Task: estimate the RPBE//rev-vdW-DF2 result for the reaction MoCp2Cl2* + Al(CH3)3* → MoCp2Cl* + Al(CH3)3Cl* on Mo(110) (remark: the barrier may be far too high, as the path may not begin at the reactant's lowest pose; DFT didn't follow the whole path).
Answer: E_act vs. separately adsorbed reactants 0.82 eV

Q: What does rev-vdW-DF2 give for CHC* + O* -> C2* + OH* on Ru (0001) (remark: this method missed its lab check)?
A: The E_act vs. separately adsorbed reactants is 2.16 eV.

Q: What does r2SCAN+rVV10//rev-vdW-DF2 give for the reaction Ir(Cp)* + O* → Ir* + cyclo[CH(O)CHCHCHCH]* on Ir(111) (remark: the same calculation in rev-vdW-DF2 missed its lab check; the saddle is only one stage's, and another may be higher; a much lower path may exist; DFT didn't follow the whole path)?
A: The E_act vs. separately adsorbed reactants is 2.56 eV.

Q: What does RPBE//rev-vdW-DF2 give for BH3* + Cl* -> BH2* + HCl* on Rh (111) (remark: probably too high; only an estimate, as no saddle converged)?
A: The E_act vs. separately adsorbed reactants is 1.25 eV.

Task: estimate the RPBE//rev-vdW-DF2 result for NH3* + O* -> NH2* + OH* on Cu (111) (remark: a lower minimum lies just before the saddle).
Answer: E_act vs. separately adsorbed reactants 0.55 eV

Task: estimate the r2SCAN+rVV10//rev-vdW-DF2 result for the reaction Ta(CH3O)5* + H* → Ta(CH3O)4* + CH3OH* on Si-terminated TaSi2(10-12) (remark: the same calculation in rev-vdW-DF2 missed its lab check; the saddle is only one stage's, and another may be higher; DFT didn't follow the whole path).
Answer: E_act vs. separately adsorbed reactants 1.74 eV

Q: What does r2SCAN+rVV10//rev-vdW-DF2 give for the reaction Cu(P(CH3)3)(acac)* + H* → Cu(P(CH3)3)* + Hacac* on Al-terminated θ-CuAl2(001) (Hacac: acetylacetone (enol), acac: acetylacetonate) (remark: the same calculation in rev-vdW-DF2 missed its lab check; a bond is so stretched that an adsorbate may be little more than its pieces; the barrier may be far too high, as the path may not begin at the reactant's lowest pose; probably too high; only an estimate, as no saddle converged)?
A: The E_act vs. separately adsorbed reactants is 1.81 eV.